| Compound | Case | Method | Remark | Segregation energy from substitutional solution in the NiSi bulk (negative when the solute is bound) [eV] |
|---|---|---|---|---|
| S substituting for Ni at the (111) twin boundary in MnP-type NiSi | substituting for Ni 2.2 Å from the boundary plane, one solute atom per 1.14 nm² | r²SCAN | not checked against measurements | -0.49 |